{"formula": "NaScTiO4", "sg": "No. 62", "xc": "hybrid DFT (HSE06)", "calculated least direct gap [eV]": 4.24}